Formula, Space group, Case, Method, Remark, Result
(110) Mn surface, P4132, "2 Mn termination above Mn and, on the other side, Mn termination above 2 Mn", DFT (r2SCAN), -, average surface energy of the two slab faces 1.81 J/m²; mean tensile surface stress τ (in-plane average) 0.2 N/m
Hf3GeO8, I-42m, "Ge_Hf center, site 4d at 0 0.5 0.25", r2SCAN with HSE06 band edges, further charges may be stable, trap level Et − Ev (0/2-) 4.49 eV; trap depth Ec − Et (0/2-) 1.90 eV